DFT results

According to PBE+D3(BJ), neutral Vac_Mg (site 1 of 3) in SnMgO2 [Pm] (pure-element reservoirs, 24-atom supercell) has an E_form of 4.7 eV.